1. Ta in Im-3m, in hydrostatic tension: r2SCAN (remark: not checked against measurements; in r2SCAN an instability sets in before the peak) first-peak true stress of the perfect crystal under hydrostatic tensile loading 38.4 GPa, nominal mean linear strain at the stress peak 18 %, ideal-strength-to-triaxial-modulus ratio σ$_{id}$/(3B) 0.063
2. WSi$_{2}$ in I4/mmm, C11b-type, under negative hydrostatic pressure: r2SCAN (remark: not checked against measurements; in r2SCAN an instability sets in before the peak) first-peak true stress of the perfect crystal under hydrostatic tensile loading 35.5 GPa, nominal mean linear strain at the stress peak 12 %, ideal-strength-to-triaxial-modulus ratio σ$_{id}$/(3B) 0.051
3. NbLiO$_{3}$ in R3c, LiNbO3-type structure, in hydrostatic tension: RPBE (remark: not checked against measurements; in r2SCAN an instability sets in before the peak) first-peak true stress of the perfect crystal under hydrostatic tensile loading 5.62 GPa, nominal mean linear strain at the stress peak 4.7 %
4. Mo in Im-3m, in hydrostatic tension: r2SCAN (remark: not checked against measurements; in r2SCAN an instability sets in before the peak) first-peak true stress of the perfect crystal under hydrostatic tensile loading 45.4 GPa, nominal mean linear strain at the stress peak 16 %, ideal-strength-to-triaxial-modulus ratio σ$_{id}$/(3B) 0.056